DFT results

the transition state of the gas-phase protolysis WO2Cl2 + CH3C(O)OH → WO2(CH3C(O)O)Cl + HCl (S = 0 pathway) was studied in ωB97X-D3(BJ), where its imaginary frequency ν‡ (absolute value) equals 58 cm⁻¹ and its sum of Hirshfeld charges on the atoms of the first reactant equals 0.02 e.
the transition state of the gas-phase abstraction reaction between Ta(CH₃)₃Cl₂ and CH₃ to give Ta(CH₂)(CH₃)₂Cl₂ and CH₄ (reaction path with spin multiplicity 2) was studied in ωB97X-D3(BJ), where its imaginary frequency ν‡ (absolute value) equals 1686 cm⁻¹, its sum of Hirshfeld charges on the atoms of the first reactant equals -0.02 e and its N_α − N_β on the first reactant fragment equals 0.46.
the transition state of the gas-phase abstraction Cu(P(CH3)3)(acac) + CH3 → Cu(P(CH2)(CH3)2)(acac) + CH4 (doublet path; acac: acetylacetonate) was studied in ωB97X-D3(BJ), where its imaginary frequency ν‡ (absolute value) equals 1852 cm⁻¹, its sum of Hirshfeld charges on the atoms of the first reactant equals -0.01 e and its N_α − N_β on the first reactant fragment equals 0.50.
Within ωB97X-D3(BJ), the transition state of the gas-phase addition OsO4 + CH3OH → OsO3(CH3O)(OH) (singlet path) is found to have an imaginary frequency ν‡ (absolute value) of 1160 cm⁻¹ and a sum of Hirshfeld charges on the atoms of the first reactant of 0.01 e.
the transition state of the gas-phase ligand exchange WOF4 + SiH3N(CH3)2 → WO(N(CH3)2)F3 + SiH3F (S = 0 pathway) was studied in ωB97X-V, where its imaginary frequency ν‡ (absolute value) equals 213 cm⁻¹ and its sum of Hirshfeld charges on the atoms of the first reactant equals -0.07 e.
Within ωB97X-D3(BJ), the transition state of the gas-phase protolysis Pt(CH3)2(cod) + HBr → Pt(CH3)(cod)Br + CH4 (singlet path; cod: 1,5-cyclooctadiene) is found to have an imaginary frequency ν‡ (absolute value) of 1095 cm⁻¹, a length of the additional Pt-H bond between the two reactants of 1.95 Å, a MBO(Pt–H) for the additional bond between reactants 1 and 2 of 0.14 and a sum of Hirshfeld charges on the atoms of the first reactant of 0.35 e.
Within ωB97X-D3(BJ), the transition state of the gas-phase protolysis NbCp(CO)4 + HCOOH → Nb(HCOO)(CO)4 + CpH (singlet path) is found to have an imaginary frequency ν‡ (absolute value) of 1388 cm⁻¹ and a sum of Hirshfeld charges on the atoms of the first reactant of 0.14 e.
the transition state of the gas-phase protolysis Sn(N(CH3)2)4 + CH3OH → Sn(N(CH3)2)3(CH3O) + HN(CH3)2 (S = 0 pathway) was studied in ωB97X-D3(BJ), where its imaginary frequency ν‡ (absolute value) equals 973 cm⁻¹ and its sum of Hirshfeld charges on the atoms of the first reactant equals 0.10 e.